[r2SCAN+rVV10] Rb₂HOBr(010) surface (P2₁/m, #11), 4.4 Å thick layer: electron affinity χ = 1.15 eV
[GGA-PBEsol] WTi₂C₂Si (P3m1, #156), Zr_Ti (site 3 of 4), 1/16 substitution (remark: doubtful: the cells may differ in a second way, such as a distortion that only some of them made, so their differences needn't come from the stated change): DOS within ~0.4 eV of EF = 0.379 states/eV per atom